First-principles data

bare, unpassivated (0001) surface of the α polymorph of Al₂O₃, surface Al atom (bonded to 5 O; 1.2 Å below the adsorbate-free surface's top heavy atom) beside reacted SiI4 (split into I3Si (on Al and O) and I (on Al)), surface concentration Γ = 0.73 nm⁻² | r2SCAN ΔSCF on r2SCAN+rVV10 geometries (remark: its lab check passed, but had no case like this; its calibration, in a metal, may not carry over; other products may be lower) | Al 2p3/2 core ionization energy (relative to the vacuum level of the surface with no adsorbate, calibrated using one experimental peak) 78.51 eV